According to DFT (LDA), VCrRbCl6(11-20) (space group #149) (9.3 Å slab) has an IP of 4.9 eV.

At the MS0 level, a neutral vacancy on the O sublattice in a sheet of SrO4Cl2 (supercell size: 28 atoms) (remark: doubtful) shows an IP of 5.4 eV.